Relaxed structures from a DFT study of a free-standing (001) film of 6 cation layers cut from antipolar orthorhombic (Pbca) ZrO2; indexed on a 10.1 × 5.3 × 5.1 Å cell, with 2 × (O replaced by NH) on each face per 53 Å² cell

They can include metastable forms, forms that only their symmetry keeps from distorting, and reference structures, such as a clean host or a free molecule. Many lattices were held, and may come from another functional. Learned potentials proposed many of the starting structures, and made any amorphous part.

A film (4 H, 4 N, 44 O and 24 Zr atoms), relaxed in r2SCAN+rVV10:
76
Lattice="5.2627 0 0 0 10.0684 0 0 0 30.6" pbc="T T F"
H 4.357 2.535 6.997
H 3.206 1.496 7.549
O 4.094 5.051 7.746
N 4.002 2.07 7.832
O 1.646 10.057 7.815
O 1.349 2.834 8.27
Zr 0.444 1.248 8.913
Zr 2.96 3.855 8.943
Zr 5.217 6.106 9.024
Zr 2.669 8.911 9.072
O 4.555 7.99 9.358
O 1.875 7.147 9.46
O 3.9 0.236 10.103
O 1.292 4.794 10.088
N 3.992 5.246 10.32
O 1.371 9.839 10.334
O 3.435 2.803 10.716
O 0.772 2.131 10.864
Zr 2.457 6.164 11.422
Zr 5.066 8.907 11.446
Zr 2.515 1.172 11.531
Zr 5.124 3.893 11.502
O 3.239 7.988 12.005
O 0.601 7.153 12.067
O 4.024 0.211 12.729
O 1.392 4.807 12.712
O 3.882 5.265 12.833
O 1.247 9.838 12.8
O 1.997 2.123 13.411
O 4.597 2.898 13.392
Zr 0.197 1.166 14.049
Zr 0.17 6.207 13.991
Zr 2.796 8.906 13.998
Zr 2.824 3.886 14.064
O 1.979 7.152 14.622
O 4.601 7.959 14.633
O 3.89 0.239 15.265
O 1.258 4.813 15.255
O 4.023 5.269 15.344
O 1.392 9.843 15.333
O 0.682 2.122 15.965
O 3.303 2.93 15.977
Zr 2.458 6.197 16.535
Zr 5.087 8.917 16.549
Zr 2.487 1.175 16.6
Zr 5.112 3.874 16.608
O 0.686 7.185 17.207
O 3.286 7.959 17.188
O 4.038 0.245 17.799
O 1.4 4.818 17.766
O 3.891 5.276 17.888
O 1.261 9.872 17.869
O 4.683 2.93 18.531
O 2.046 2.096 18.594
Zr 0.16 6.191 19.096
Zr 2.772 8.911 19.067
Zr 0.222 1.176 19.152
Zr 2.828 3.92 19.177
O 4.515 7.953 19.734
O 1.851 7.281 19.882
O 3.917 0.245 20.265
N 1.294 4.839 20.28
O 3.994 5.29 20.511
O 1.387 9.849 20.495
O 3.411 2.937 21.139
O 0.731 2.094 21.241
Zr 2.618 1.173 21.527
Zr 0.069 3.978 21.576
Zr 2.324 6.23 21.656
Zr 4.843 8.837 21.686
O 3.937 7.251 22.327
O 3.641 0.029 22.784
N 1.285 8.017 22.767
O 1.192 5.033 22.854
H 2.082 8.591 23.049
H 0.93 7.554 23.603

A film (4 H, 4 N, 44 O and 24 Zr atoms), relaxed in r2SCAN+rVV10:
76
Lattice="5.2627 0 0 0 10.0684 0 0 0 31" pbc="T T F"
H 1.715 2.509 6.997
H 0.562 3.545 7.55
O 1.452 10.057 7.748
N 1.359 2.972 7.832
O 4.264 5.055 7.816
O 3.969 2.209 8.275
Zr 0.319 1.186 8.944
Zr 3.062 3.795 8.915
Zr 2.574 9.003 9.027
Zr 0.025 6.199 9.072
O 1.912 7.12 9.362
O 4.497 7.964 9.458
O 3.912 0.248 10.09
O 1.257 4.808 10.107
O 3.99 5.272 10.335
N 1.349 9.866 10.321
O 0.793 2.24 10.716
O 3.391 2.914 10.87
Zr 2.423 6.206 11.448
Zr 5.079 8.946 11.423
Zr 2.482 1.15 11.503
Zr 5.135 3.87 11.533
O 0.597 7.122 12.008
O 3.22 7.961 12.061
O 4.014 0.235 12.713
O 1.383 4.832 12.734
O 3.871 5.276 12.803
O 1.24 9.847 12.829
O 1.957 2.144 13.397
O 4.623 2.921 13.412
Zr 2.822 3.879 14.048
Zr 0.165 6.194 14.005
Zr 2.788 8.902 13.989
Zr 0.181 1.153 14.065
O 1.962 7.15 14.632
O 4.607 7.959 14.608
O 3.878 0.228 15.257
O 1.264 4.8 15.28
O 4.017 5.273 15.341
O 1.382 9.847 15.331
O 3.306 2.92 15.948
O 0.671 2.109 15.987
Zr 5.091 8.852 16.511
Zr 2.473 1.182 16.582
Zr 5.103 3.876 16.615
Zr 2.445 6.18 16.57
O 0.647 7.124 17.172
O 3.281 7.95 17.176
O 4.03 0.206 17.764
O 1.393 4.791 17.839
O 1.259 9.821 17.839
O 3.891 5.247 17.901
O 4.668 2.894 18.49
O 2.014 2.092 18.591
Zr 0.174 1.1 19.037
Zr 2.797 8.934 19.062
Zr 2.857 3.897 19.226
Zr 0.17 6.122 19.152
O 1.902 7.237 19.713
O 4.528 7.904 19.769
O 3.95 0.192 20.26
N 1.352 4.792 20.451
O 4.024 5.259 20.511
O 1.368 10.061 20.459
O 3.654 2.801 21.058
Zr 2.395 6.457 21.642
Zr 2.699 1.138 21.662
Zr 0.086 3.942 21.71
Zr 4.952 8.806 21.701
O 1.05 2.281 22.103
O 1.416 8.051 22.278
O 4.053 7.171 22.416
O 3.87 0.078 22.815
N 1.052 5.295 23.197
H 0.483 6.068 23.545
H 1.5 4.867 24.003

A film (4 H, 4 N, 44 O and 24 Zr atoms), relaxed in r2SCAN+rVV10:
76
Lattice="5.2627 0 0 0 10.0684 0 0 0 30.9" pbc="T T F"
H 1.739 2.479 6.99
H 0.586 3.518 7.541
O 1.476 10.032 7.739
N 1.383 2.944 7.824
O 4.292 5.026 7.806
O 3.991 2.179 8.264
Zr 0.34 1.16 8.936
Zr 3.087 3.768 8.905
Zr 2.599 8.979 9.017
Zr 0.051 6.173 9.063
O 1.938 7.093 9.347
O 4.519 7.937 9.452
O 3.933 0.222 10.089
O 1.279 4.781 10.098
O 4.012 5.244 10.321
N 1.369 9.836 10.312
O 0.811 2.212 10.709
O 3.41 2.885 10.859
Zr 2.447 6.181 11.437
Zr 5.097 8.921 11.419
Zr 2.497 1.119 11.497
Zr 5.152 3.845 11.523
O 0.616 7.095 11.99
O 3.243 7.936 12.059
O 4.027 0.21 12.72
O 1.397 4.809 12.724
O 3.887 5.249 12.784
O 1.259 9.819 12.824
O 1.964 2.118 13.384
O 4.629 2.896 13.404
Zr 2.825 3.855 14.032
Zr 0.175 6.189 13.987
Zr 2.817 8.882 13.993
Zr 0.193 1.131 14.057
O 1.993 7.123 14.601
O 4.636 7.947 14.609
O 3.902 0.206 15.289
O 1.267 4.792 15.278
O 4.021 5.25 15.3
O 1.395 9.82 15.323
O 3.297 2.903 15.944
O 0.667 2.094 15.961
Zr 2.476 6.184 16.536
Zr 5.111 8.885 16.549
Zr 2.449 1.139 16.587
Zr 5.078 3.863 16.574
O 0.672 7.105 17.137
O 3.301 7.963 17.136
O 1.375 4.777 17.84
O 3.892 5.244 17.835
O 1.26 9.825 17.849
O 4.006 0.223 17.85
O 1.963 2.086 18.5
O 4.593 2.917 18.493
Zr 0.139 1.158 19.129
Zr 2.771 3.851 19.122
Zr 0.259 6.186 19.081
Zr 2.891 8.884 19.087
O 2.075 7.117 19.617
O 4.709 7.954 19.614
O 4.015 5.267 20.315
O 1.386 9.805 20.322
O 3.944 0.192 20.502
O 1.31 4.81 20.496
O 0.684 2.177 20.999
O 3.316 2.827 20.992
Zr 4.901 3.941 21.548
Zr 2.272 1.064 21.551
Zr 2.654 6.354 21.659
Zr 0.026 8.718 21.661
O 0.836 6.987 22.156
O 3.469 8.082 22.151
N 1.128 0.046 22.931
N 3.755 4.954 22.928
H 3.823 5.226 23.906
H 1.192 9.842 23.91

A film (4 H, 4 N, 44 O and 24 Zr atoms), relaxed in r2SCAN+rVV10:
76
Lattice="5.2627 0 0 0 10.0684 0 0 0 31.2" pbc="T T F"
H 1.669 0.157 7.012
H 4.298 4.881 7.011
N 4.165 5.153 7.983
N 1.535 9.95 7.983
O 4.02 2.147 8.5
O 1.388 2.887 8.501
Zr 0.397 1.329 9.16
Zr 3.028 3.704 9.16
Zr 0.024 6.166 9.358
Zr 2.655 8.937 9.359
O 1.878 7.136 9.783
O 4.509 7.966 9.784
O 3.865 0.228 10.464
O 1.234 4.806 10.464
O 3.965 5.247 10.584
O 1.334 9.855 10.585
O 0.737 2.139 11.163
O 3.369 2.894 11.163
Zr 2.401 6.172 11.74
Zr 5.033 8.93 11.74
Zr 2.49 1.168 11.824
Zr 5.121 3.866 11.824
O 0.599 7.135 12.348
O 3.23 7.966 12.348
O 4.006 0.222 13.047
O 1.375 4.812 13.046
O 3.872 5.262 13.082
O 1.24 9.84 13.082
O 1.992 2.114 13.734
O 4.624 2.919 13.733
Zr 0.157 6.202 14.299
Zr 2.788 8.9 14.299
Zr 0.19 1.156 14.358
Zr 2.821 3.878 14.358
O 1.964 7.14 14.919
O 4.595 7.962 14.92
O 3.885 0.231 15.578
O 1.254 4.803 15.578
O 4.011 5.265 15.622
O 1.379 9.837 15.622
O 0.67 2.106 16.28
O 3.301 2.928 16.281
Zr 2.444 6.19 16.842
Zr 5.075 8.912 16.842
Zr 2.477 1.168 16.901
Zr 5.109 3.865 16.901
O 0.642 7.149 17.467
O 3.273 7.953 17.466
O 4.025 0.228 18.118
O 1.393 4.805 18.118
O 3.89 5.256 18.153
O 1.259 9.846 18.153
O 2.035 2.101 18.852
O 4.667 2.932 18.852
Zr 0.145 6.202 19.376
Zr 2.776 8.9 19.375
Zr 0.233 1.138 19.459
Zr 2.864 3.895 19.46
O 1.897 7.173 20.037
O 4.528 7.928 20.037
O 3.932 0.213 20.615
O 1.301 4.821 20.615
O 4.032 5.262 20.736
O 1.4 9.839 20.736
O 0.757 2.102 21.416
O 3.389 2.931 21.416
Zr 2.611 1.131 21.842
Zr 5.243 3.902 21.842
Zr 2.24 6.363 22.039
Zr 4.871 8.739 22.039
O 3.879 7.181 22.699
O 1.248 7.92 22.7
N 3.734 0.118 23.217
N 1.104 4.914 23.217
H 0.973 5.184 24.189
H 3.602 9.913 24.188

A film (4 H, 4 N, 44 O and 24 Zr atoms), relaxed in r2SCAN+rVV10:
76
Lattice="5.2627 0 0 0 10.0684 0 0 0 31.2" pbc="T T F"
H 1.675 0.129 6.998
H 4.307 4.86 6.998
N 4.17 5.132 7.969
N 1.539 9.926 7.97
O 4.021 2.126 8.485
O 1.389 2.866 8.486
Zr 0.398 1.307 9.143
Zr 3.03 3.684 9.143
Zr 0.027 6.144 9.348
Zr 2.658 8.914 9.349
O 1.881 7.114 9.772
O 4.512 7.946 9.773
O 3.864 0.208 10.454
O 1.233 4.785 10.455
O 3.964 5.227 10.569
O 1.333 9.835 10.569
O 0.733 2.12 11.147
O 3.365 2.875 11.147
Zr 2.403 6.153 11.728
Zr 5.033 8.911 11.729
Zr 2.483 1.149 11.809
Zr 5.115 3.848 11.811
O 0.6 7.117 12.335
O 3.231 7.95 12.335
O 4 0.205 13.038
O 1.368 4.795 13.038
O 3.869 5.247 13.066
O 1.237 9.821 13.066
O 1.98 2.097 13.718
O 4.611 2.904 13.719
Zr 0.176 1.139 14.339
Zr 2.807 3.863 14.341
Zr 0.16 6.191 14.288
Zr 2.792 8.885 14.289
O 1.975 7.124 14.902
O 4.606 7.95 14.903
O 3.881 0.212 15.585
O 1.25 4.796 15.585
O 4 5.253 15.596
O 1.369 9.822 15.597
O 0.641 2.095 16.256
O 3.273 2.914 16.258
Zr 2.457 6.189 16.838
Zr 5.088 8.891 16.84
Zr 2.425 1.145 16.875
Zr 5.058 3.865 16.875
O 0.651 7.111 17.431
O 3.282 7.97 17.431
O 3.984 0.23 18.143
O 1.353 4.784 18.142
O 3.873 5.25 18.132
O 1.24 9.832 18.133
O 1.942 2.09 18.794
O 4.574 2.925 18.795
Zr 0.117 1.163 19.422
Zr 2.748 3.853 19.421
Zr 0.239 6.193 19.378
Zr 2.871 8.892 19.38
O 2.057 7.123 19.908
O 4.689 7.962 19.907
O 3.994 5.273 20.611
O 1.364 9.812 20.613
O 3.921 0.2 20.796
O 1.289 4.817 20.795
O 0.661 2.183 21.293
O 3.292 2.834 21.292
Zr 2.247 1.07 21.846
Zr 4.878 3.947 21.845
Zr 2.633 6.36 21.952
Zr 0.003 8.725 21.952
O 0.814 6.994 22.444
O 3.446 8.09 22.441
N 1.103 0.052 23.225
N 3.734 4.963 23.224
H 3.802 5.237 24.202
H 1.169 9.845 24.202

A film (4 H, 4 N, 44 O and 24 Zr atoms), relaxed in r2SCAN+rVV10:
76
Lattice="5.2627 0 0 0 10.0684 0 0 0 31.2" pbc="T T F"
H 4.092 0.209 6.987
H 1.457 4.811 6.987
N 1.527 5.089 7.964
N 4.16 10.002 7.964
O 1.818 1.964 8.749
O 4.449 3.06 8.746
Zr 5.259 1.33 9.237
Zr 2.629 3.695 9.237
Zr 0.387 6.109 9.343
Zr 3.018 8.985 9.343
O 1.974 7.221 9.895
O 4.604 7.872 9.895
O 3.974 5.238 10.391
O 1.342 9.855 10.392
O 3.9 0.243 10.578
O 1.269 4.783 10.578
O 0.571 2.093 11.282
O 3.203 2.933 11.282
Zr 2.387 1.162 11.808
Zr 5.019 3.864 11.808
Zr 2.517 6.203 11.767
Zr 5.148 8.891 11.768
O 0.692 7.128 12.392
O 3.323 7.965 12.392
O 3.909 5.272 13.043
O 1.278 9.821 13.043
O 4.018 0.223 13.059
O 1.386 4.802 13.058
O 1.972 2.081 13.756
O 4.603 2.944 13.755
Zr 0.163 1.163 14.347
Zr 2.795 3.863 14.346
Zr 0.213 6.188 14.314
Zr 2.844 8.906 14.314
O 2.004 7.135 14.925
O 4.635 7.958 14.925
O 3.893 0.222 15.61
O 1.261 4.803 15.61
O 4.006 5.256 15.589
O 1.375 9.837 15.59
O 0.632 2.101 16.275
O 3.264 2.924 16.275
Zr 2.424 1.154 16.887
Zr 5.056 3.871 16.886
Zr 2.473 6.197 16.853
Zr 5.104 8.897 16.854
O 0.664 7.115 17.444
O 3.295 7.978 17.444
O 3.882 5.257 18.141
O 1.25 9.836 18.142
O 3.99 0.238 18.158
O 1.359 4.787 18.156
O 1.944 2.093 18.809
O 4.576 2.931 18.808
Zr 0.12 1.168 19.433
Zr 2.752 3.857 19.432
Zr 0.248 6.196 19.392
Zr 2.88 8.897 19.392
O 2.065 7.126 19.919
O 4.696 7.966 19.918
O 3.999 5.276 20.622
O 1.368 9.816 20.622
O 3.926 0.203 20.809
O 1.294 4.82 20.808
O 0.663 2.185 21.307
O 3.295 2.837 21.304
Zr 2.251 1.073 21.858
Zr 4.882 3.949 21.857
Zr 2.639 6.362 21.963
Zr 0.009 8.728 21.963
O 0.819 6.997 22.453
O 3.451 8.092 22.452
N 1.111 0.053 23.237
N 3.74 4.966 23.236
H 3.808 5.242 24.213
H 1.182 9.841 24.212
